r²SCAN predicts that Al4Hf3C6 in R-3m, #166 has an ε′(633 nm) of 1.8 and an Im(ε) at 633 nm of 7.8.
r²SCAN gives Ga2Pt2Ca in P4/nmm, #129 a mean atoms-in-molecules (AIM) basin volume for Ca of 13.5 Å3, a mean atoms-in-molecules (AIM) basin volume for Pt of 25.1 Å3 and a mean atoms-in-molecules (AIM) basin volume for Ga of 14.5 Å3.
r²SCAN+U+rVV10 shifted to the HSE06 gap gives LiTl2VBr6 in P-1 a refractive index n at 39° from [100] (λ = 589 nm) of 2.11, a n (λ = 589 nm, E at 44° to b) of 2.17 and a RI at 589 nm (49° from the c axis) of 2.20.
r²SCAN+U shifted to the HSE06 gap gives U3SrBa4O12 in C2, #5 a computed absorption onset relative to the band gap of 0.04 eV, an E_onset (direct absorption, α = 10/μm) of 5.46 eV, a direct contribution to the absorption coefficient at 589 nm of 2.6 per μm and an ideal solar conversion efficiency of a 0.5 micron thick PV cell without phonon-assisted absorption of 20.4 %.
r²SCAN gives In2NbTi in P4/mmm, #123 a shear modulus of 57.4 GPa, an elastic modulus (E) of 146 GPa, a ν of 0.27, a crystallographic density Dx of 8.01 g/cm³, a modulus of hydrostatic compression of 108 GPa and an A^U of 1.7.
r²SCAN gives Sn3Ce5 in I4/mcm, #140 a cerium 5d occupation number per atom of 2.1, a barycentre of the filled part of the Ce 5d band referenced to the Fermi energy of -1.54 eV, a cerium 4f occupation number per atom of 1.1, a barycentre of the filled part of the Ce 4f band referenced to the Fermi energy of -0.45 eV, a tin 5s occupation number per atom of 1.3 and a barycentre of the filled part of the Sn 5s band referenced to the Fermi energy of -7.07 eV.
r²SCAN predicts that Ca3NTe in Pm-3m, #221 has a nitrogen 2p occupation number per atom of 4.9, a barycentre of the filled part of the N 2p band referenced to the Fermi energy of -3.45 eV, a tellurium 5s occupation number per atom of 1.8, a barycentre of the filled part of the Te 5s band referenced to the Fermi energy of -13.33 eV, a tellurium 5p occupation number per atom of 5.2 and a barycentre of the filled part of the Te 5p band referenced to the Fermi energy of -5.09 eV.
r²SCAN predicts that Cu10GaAl6 in P-31m has an aluminum 3p occupation number per atom of 2.7 and a barycentre of the filled part of the Al 3p band referenced to the Fermi energy of -4.46 eV.